[DFT-HSE06] AlCrSbO6 (space group P42nm): atomic volume = 9.8 A^3/atom
[DFT-r2SCAN] L21 Au2MnAl: atomic volume = 16.1 A^3/atom